First-principles data

Task: estimate the PET-OMat-S (machine-learned potential) result for a neutral H interstitial (Hᵢ) in hexagonal vanadium monosulfide (space group P6̄m2) (36-atom supercell, S-rich conditions).
Answer: E_form 0.5 eV